RuOS [Pmn21] (+1.6% biaxial strain in the (001) plane, other dimensions held) was studied in PBEsol, where its mean distance to the nearest neighbour equals 1.888 Å, its shortest distance from Ru to its first shell of neighbours equals 2.184 Å and its longest distance from Ru to its first shell of neighbours equals 2.297 Å.

trigonal NbWC [P3m1] was studied in PBEsol, where its lattice constant a equals 3.078 Å, its lattice constant c equals 4.754 Å, its density equals 12.29 g/cm³, its mean distance to the nearest neighbour equals 2.133 Å, its shortest distance from Nb to its first shell of neighbours equals 2.167 Å and its longest distance from Nb to its first shell of neighbours equals 2.167 Å.

tetragonal KLaSn2O6 [I-42m] was studied in MACE-MPA-0 (machine-learned potential), where its volume equals 13.6 Å³ per atom.

Within PBEsol, cubic AuLi3 [Pm-3m] is found to have a calculated band gap of 0.00 eV.